Calculated properties

We ran DFT-HSE06 on substitutional Ga on the Hg site (site 1 of 3) in BeHg₅Te₆ in Cm, No. 8 (1 in every 15 substituted) and found that its computed maximum bandgap in the neighbourhood of the Fermi energy is 0.394 eV and its computed energy of the lowest unoccupied state relative to the highest occupied state is 0.000 eV.

We ran DFT-HSE06 on the (112̄0) ZrCuSn surface in P6̄m2, No. 187 (6.6 Å thick film) and found that its D(E) averaged from about 0.2 eV below to about 0.2 eV above E_F is 0.496 states/eV per atom.

When VMoAs₄ in Cm, No. 8 is calculated with HSE12s, the D(E) averaged from about 0.2 eV below to about 0.2 eV above E_F is 0.327 states/eV per atom.

We ran DFT-r2SCAN on YbCeSe₃ in Cmcm, No. 63 and found that its formation energy is -2.03 eV atom⁻¹.

We ran HSEsol on the (110) Co₃Pt₅ surface in P4/mmm, No. 123 (3.8 Å thick film) (remark: doubtful: the cells may be in different spin or electronic states, so their differences needn't come from the stated change) and found that its magnetic moment is 1.15 Bohr magnetons per atom.

We ran DFT-r2SCAN on substitutional Y on the Sc site (next to 2 Hf and 10 Sc) in Sc₇Hf₂ in P3̄1m, No. 162 (x_Y = 14.3%) and found that its D(E) averaged from about 0.4 eV below to about 0.4 eV above E_F is 1.462 states/eV per atom.

When LiAgAlGaS4 in I-4 is calculated with DFT-PBEsol (remark: doubtful), the harmonic mean of the directional hole effective masses is 1.556 m_e.

We ran DFT-r2SCAN on substitutional Ta on the Cu site (site 1 of 2) in Cu₃Nb₂O₈ in P1̄, No. 2 (1 in every 6 substituted) (remark: not the ground state) and found that its lattice parameter along the a axis is 5.661 Å, its b-axis lattice constant is 5.707 Å, its cell parameter along the c axis is 5.784 Å, its average distance from the dopant site to its 4 nearest neighbors is 1.980 Å and its relative change in volume per atom is 6.013 %.

We ran DFT-r2SCAN on In₃GaAs₂Sb₂ in Pmm2, No. 25 and found that its computed energy gap is 0.00 eV.

When In₂PAs in Pca2₁, No. 29 is calculated with DFT-r2SCAN, the lattice parameter along the a axis is 7.348 Å, the b-axis lattice constant is 7.355 Å, the cell parameter along the c axis is 7.339 Å, the density ρ is 5.619 g/cc, the ⟨d_NN⟩ is 2.572 Å and the shortest nearest-neighbor distance is 2.538 Å.

When Mn substituting for Cd (next to 2 S, 1 Se and 1 Te) in Cd6S4SeTe in P1 (1 in 12) is calculated with r2SCAN+rVV10, the computed maximum bandgap in the neighbourhood of the Fermi energy is 0.704 eV and the computed energy of the lowest unoccupied state relative to the highest occupied state is 0.704 eV.

When the (112̄0) Rh₂CoAl surface in P3m1, No. 156 (5.4 Å thick film) is calculated with DFT-HSE06, the workfunction is 4.46 eV.

We ran DFT-PBEsol on the (110) V₃Al surface in P4/mmm, No. 123 (4.3 Å thick film) and found that its surface energy per unit area is 2.37 J/m2.

When the (100) CaAg₂Ga surface in Pnma, No. 62 (3.9 Å thick film) is calculated with DFT-PBEsol, the surface energy per unit area is 0.96 J/m2.

We ran B3PW91 on the neutral Na self-interstitial in glaserite-type Rb₃NaRu₂O₈ (28-atom supercell) (remark: doubtful) and found that its computed maximum bandgap in the neighbourhood of the Fermi energy is 1.145 eV.

When Br substituting for Te (4-fold site) in Pd3Te4 in C2/m (1 in 16) is calculated with DFT-r2SCAN, the D(E) averaged from about 0.4 eV below to about 0.4 eV above E_F is 0.503 states/eV per atom.